First-principles data

crystal; space group; system; functional; remark; isotropic hyperfine constant a(²⁹Si) [MHz]; anisotropic HF interaction constant b for ²⁹Si (defined by A∥ = a + 2b) [MHz]
diamond cubic Si; Fd-3m; Pt on Si's site next to interstitial F, charge 0, spin 1/2, about Cs symmetry, nucleus: Si with 4 Si at 2.34 to 2.37 Å, 4.02 Å from the atom with the most spin, mean of 2 alike; DD-PBE0 on HSE06 geometries; "sensitive to the k-mesh; the isotropic part lacks core polarization"; -14.7; -3.13